1. bare ruthenium(0001), reaction CCTBA → C12H9Co2O6* + H* (by C-H scission; CCTBA = dicobalt hexacarbonyl tert-butylacetylene) at a full inhibitor layer of aniline (bound by aniline → C6H6N* + ½ H2; 1.9 per nm²), 1.57 nm² surface unit cell, gas-phase pressure of 10 Pa: transition-state theory on r²SCAN+rVV10 (remark: not checked against measurements; from a constrained structure, not a true saddle; other bonds change too; the inhibitors move aside, over an unknown barrier; the top may be a constrained point on the way into the layer; with estimated vibrations) lg(A/s⁻¹) for the forward reaction of the adsorbed reactant, T = 250 °C 9.7, common logarithm of the forward reaction rate coefficient (per second, from the adsorbed state) at 250 °C 9.6